amorphous HfO2 with 6.7 OH/nm², HfCl4 adsorbed on a full inhibitor layer of butyltrihydroxysilane (bound by Si(nBu)(OH)3 + OH* → SiC4H11O3* + H2O; 4.2 per nm²), in-plane cell area 1.19 nm² / transition-state theory on r2SCAN+rVV10 (remark: not checked against measurements; one patch of a glass that a learned potential made; the reference layer relaxed to a lower form; with estimated vibrations) / Arrhenius activation energy of molecular desorption (250 °C) 0.46 eV / log10 of the prefactor of molecular desorption in s⁻¹ (250 °C) 16.5 / log10 of the rate constant of molecular desorption in s⁻¹ (150 °C) 11.0 / log10 of the rate constant of molecular desorption in s⁻¹ (250 °C) 12.1 / log10 of the rate constant of molecular desorption in s⁻¹ (350 °C) 12.8